[r²SCAN+U] tetragonal F4MgNi (I41md, #109): rms displacement along one axis at 298 K (Mg) = 0.077 Å, rms displacement along one axis at 298 K (Ni) = 0.071 Å, rms displacement along one axis at 298 K (F) = 0.093 Å
[r2SCAN meta-GGA] hexagonal GdPPd (P63/mmc, #194): rms displacement along one axis at 298 K (Gd) = 0.083 Å, rms displacement along one axis at 298 K (Pd) = 0.086 Å, rms displacement along one axis at 298 K (P) = 0.091 Å
[r²SCAN+U] tetragonal MgNi2O4 (I41/amd, #141): rms displacement along one axis at 298 K (Mg) = 0.072 Å, rms displacement along one axis at 298 K (Ni) = 0.059 Å, rms displacement along one axis at 298 K (O) = 0.073 Å
[r2SCAN meta-GGA] orthorhombic As2HLiSr3 (Pnma, #62): rms displacement along one axis at 298 K (Li) = 0.127 Å, rms displacement along one axis at 298 K (Sr) = 0.102 Å, rms displacement along one axis at 298 K (As) = 0.095 Å, rms displacement along one axis at 298 K (H) = 0.159 Å
[r2SCAN meta-GGA] monoclinic Cu2GeHgS3Se (Cm, #8): rms displacement along one axis at 298 K (Cu) = 0.133 Å, rms displacement along one axis at 298 K (Hg) = 0.146 Å, rms displacement along one axis at 298 K (Ge) = 0.091 Å, rms displacement along one axis at 298 K (Se) = 0.102 Å, rms displacement along one axis at 298 K (S) = 0.102 Å
[r²SCAN+U] triclinic B2BaMoO6 (P-1, #2): rms displacement along one axis at 298 K (Ba) = 0.102 Å, rms displacement along one axis at 298 K (Mo) = 0.074 Å, rms displacement along one axis at 298 K (B) = 0.086 Å, rms displacement along one axis at 298 K (O) = 0.113 Å
[r²SCAN+U] MnTiTeO6 (P-31c): rms displacement along one axis at 298 K (Mn) = 0.086 Å, rms displacement along one axis at 298 K (Ti) = 0.076 Å, rms displacement along one axis at 298 K (Te) = 0.062 Å, rms displacement along one axis at 298 K (O) = 0.079 Å
[r2SCAN meta-GGA] Ba4PdTi2O10 (Cmce): rms displacement along one axis at 298 K (Ba) = 0.089 Å, rms displacement along one axis at 298 K (Pd) = 0.063 Å, rms displacement along one axis at 298 K (Ti) = 0.068 Å, rms displacement along one axis at 298 K (O) = 0.097 Å